DFT results

Compound & Symmetry & Case & Theory & Electron effective mass [mₑ] \\
\hline
SSe3W2 & - & sheet & GFN1-xTB (tight binding) & 0.46 \\
O6Pb2SnTi & Amm2 & - & PBE & 0.42 \\